compound & system & functional & remark & transverse strain in the plane [%] \\
\hline
Ni2PClBr2 & nanosheet, uniaxial strain of +1.5% in the sheet plane, transverse to the shortest primitive vector & GGA-PBEsol & - & -0.036 \\
Ti2S3Se & nanosheet, uniaxial strain εxx = +2%, x ∥ shortest lattice vector & DFT-LDA & - & -0.684 \\
InSe & sheet, +4% uniaxial strain along a shortest lattice vector & GGA-PBEsol & - & -0.268 \\
Hf2ZrTaSe8 & nanosheet, uniaxial strain of -1% in the sheet plane, transverse to the shortest primitive vector & GGA-PBEsol & - & 0.198 \\
AlTaSe2Te2 & nanosheet, uniaxial strain εxx = +3%, x ∥ shortest lattice vector & GGA-PBEsol & - & -0.976 \\
Mo2SeTe3 & sheet, +0.5% uniaxial strain in its plane, at right angles to a shortest lattice vector & GGA-PBEsol & - & -0.100 \\
YCI & nanosheet, uniaxial strain of +1.5% in the sheet plane, transverse to the shortest primitive vector & DFT-LDA & - & -0.149 \\
VSnS2Se2 & nanosheet, uniaxial strain of -0.75% in the sheet plane, transverse to the shortest primitive vector & GGA-PBE & - & 0.201 \\
SnGeSeTe & sheet, +1.6% uniaxial strain in its plane, at right angles to a shortest lattice vector & DFT-LDA & - & -0.785 \\
GeSe & nanosheet, uniaxial strain of +1% in the sheet plane, transverse to the shortest primitive vector & GGA-PBEsol & - & -0.349 \\
TiVO4 & sheet, +1.5% uniaxial strain in its plane, at right angles to a shortest lattice vector & GGA-PBEsol & - & -0.292 \\
SbNbTe4 & nanosheet, uniaxial strain of +1% in the sheet plane, transverse to the shortest primitive vector & GGA-PBEsol & - & -0.296 \\
ZrSnSe4 & sheet, +1% uniaxial strain in its plane, at right angles to a shortest lattice vector & GGA-PBEsol & - & -0.204 \\
As2Te3 & sheet, -1.5% uniaxial strain along a shortest lattice vector & GGA-PBEsol & - & 0.846 \\
Hf2Ti2S4TeSe3 & nanosheet, uniaxial strain εxx = -0.75%, x ∥ shortest lattice vector & r²SCAN & - & 0.151 \\
WReS4 & nanosheet, uniaxial strain of -1% in the sheet plane, transverse to the shortest primitive vector & DFT-LDA & - & 0.251 \\
WMoSe4 & nanosheet, uniaxial strain of +1.5% in the sheet plane, transverse to the shortest primitive vector & GGA-PBE & - & -0.293 \\
Hf2ZrS3Se3 & sheet, +1% uniaxial strain along a shortest lattice vector & GGA-PBEsol & - & -0.195 \\
HfTiSe2Te2 & nanosheet, uniaxial strain of -1.2% in the sheet plane, transverse to the shortest primitive vector & GGA-PBE & - & 0.330 \\
NiSnO2Cl2 & nanosheet, uniaxial strain εxx = +1.5%, x ∥ shortest lattice vector & DFT-LDA & doubtful & -0.254 \\
HfZrSe2Te2 & nanosheet, uniaxial strain εxx = -2%, x ∥ shortest lattice vector & GGA-PBE & - & 0.453 \\
Nb2Se2STe & sheet, +2% uniaxial strain in its plane, at right angles to a shortest lattice vector & GGA-PBEsol & - & -0.886 \\
W3S5Se & nanosheet, uniaxial strain εxx = +1.5%, x ∥ shortest lattice vector & r²SCAN & - & -0.345 \\
WMoS4 & nanosheet, uniaxial strain of +1.5% in the sheet plane, transverse to the shortest primitive vector & GGA-PBEsol & - & -0.213 \\